DFT results

monoclinic ZrO2, vacancy on the O sublattice, charge +1, spin 1/2, on the O site with 3 Zr at a mean 2.09 Å, about C1 symmetry, nucleus: Zr with 6 O at 2.05 to 2.17 Å, 4.15 Å from the atom with the most spin
functional: hybrid DFT (HSE06)
remark: hardly checked against measurements for such a metal; the orbital term is left out, and may be large; the isotropic part lacks core polarization
⁹¹Zr anisotropic hyperfine coupling constant b (A∥ = a + 2b): -8.82 MHz

ordered Hf0.5Zr0.5O2 (Pc), vacancy–vacancy complex (V_O–V_Zr), polar orthorhombic phase, Hf and Zr in alternate (001) planes, charge -3, spin 1/2, on the O site with 1 Hf and 2 Zr at a mean 2.11 Å, about C1 symmetry, nucleus: Zr with 6 O at 2.00 to 2.28 Å, with the most spin
functional: hybrid DFT (HSE06)
remark: the isotropic part lacks core polarization
⁹¹Zr anisotropic hyperfine coupling constant b (A∥ = a + 2b): -14.5 MHz